Calculated properties

ZrI4 on the (101) face of low-cristobalite SiO2 bearing 4.9 single silanol groups per nm², coverage 0.61 per nm², intact
functional: r2SCAN+rVV10
shortest bond from adsorbate Zr to surface O: 2.35 Å
shortest O-H···I hydrogen bond length, from surface H to acceptor I: 2.80 Å
largest Δd(I-Zr) on adsorption: 0.090 Å